Calculated properties

WC gives Al3Ga5In2N10 (Pm, No. 6) (remark: doubtful: it includes the strain energy of another functional's geometry) an energy of mixing from InAl4N5 and InGa4N5 in the R-3m structure of 15.82 meV/atom.